Simulation summary

Crystal  Space group  Case  Theory  Remark  Result
the reaction CH3NC(CH3)(O)NCH3* → CH3NC(CH3)O* + CH3N* on Ir(111)  -  -  RPBE//rev-vdW-DF2  -  activation barrier from the adsorbed reactant 0.29 eV
gas-phase reaction Nb(O)H3 → Nb(O)H2 + H  -  -  r2SCAN-D4//PBE0-D3(BJ)  not checked against measurements  bond dissociation enthalpy at 298 K 284.5 kJ/mol
4H-SiC  #186  Ge replacing C (Ge_{C}), 4H polytype, hexagonal (h) C site, neutral, 1e20 defects/cm³, averaged over directions  r2SCAN + T-matrix and Boltzmann transport  this method missed its lab check  lattice thermal conductivity at 200 K 304 W/(m K); lattice thermal conductivity at 400 K 134 W/(m K); lattice thermal conductivity at 600 K 91.6 W/(m K)
H-covered Si(001)-(2×1) with rebonded SB step edges, apart from the reacting sites  -  reaction AsH2* + H* → AsH* + H2(g) (elimination from an adsorbed fragment; the group's H leaves with the other site's H) at two neighbouring rebonded atoms at a step's foot (Si-AsH2 and Si-H), 4.73 nm² cell  RPBE//r2SCAN+rVV10  not checked against measurements; a spin crossing wasn't calculated  activation barrier 1.97 eV
an isolated pair of neutral P and Ta atoms  -  lowest electronic state found, head-on collision, by centre-of-mass energy  scalar-relativistic LDA  not checked against measurements; lacks spin-orbit coupling, which matters here  distance of closest approach (at 1 eV) 1.634 Å; distance of closest approach (at 3 eV) 1.589 Å; distance of closest approach (at 10 eV) 1.476 Å; distance of closest approach (at 30 eV) 1.288 Å; distance of closest approach (at 100 eV) 1.033 Å
gas-phase dissociative electron attachment e⁻ + Rh(acac) → Rh + acac⁻  -  acac: acetylacetonato  r2SCAN-D4//ωB97X-D3(BJ)  not checked against measurements; a ground state's spin is unsure; an atom's spin-orbit lowering may be too small  thermochemical threshold energy at 0 K 0.69 eV
polar orthorhombic (Pca21) ZrO2 with Gd on 6.25% of the cation sites and F on 3.12% of the anion sites  -  stress-free, one quasi-random Zr30Gd2O62F2 cell, uniform polarization reversal with oxygen crossing the cation planes, through Pbcm  r2SCAN+rVV10  4f levels left out  volume per cation site (at the transition state) 33.61 Å³; calculated band gap (at the transition state) 4.5 eV
free-standing (110) slab of tetragonal (P42/nmc) ZrO2 with 5 cation layers  -  indexed on a 3.6 × 3.6 × 5.2 Å cell, bare, held to its symmetry  HSE06 on r2SCAN+rVV10 geometries  not checked against measurements; keeps its phase only while its symmetry is held  surface energy (mean of both faces) 1.9 J/m²; energy relative to the bulk monoclinic (P21/c) phase 712.9 meV per cation; magnitude of the difference between its faces' vacuum levels 0.00 eV